{"formula": "YF3(111)–Al(001) interface", "xc": "r²SCAN+rVV10", "remark": "this method failed a lab check: a work of adhesion's change between two substrates", "work of separation [J/m²]": 0.44, "work of adhesion (at most twice the metal's surface energy) [J/m²]": 0.44, "contact angle [degrees]": 130}
{"formula": "AuZn(110) [Pm-3m]/HfSe3(001) [P21/m] interface", "xc": "r²SCAN+rVV10", "remark": "this method failed a lab check: work of separation", "work of separation [J/m²]": 0.71}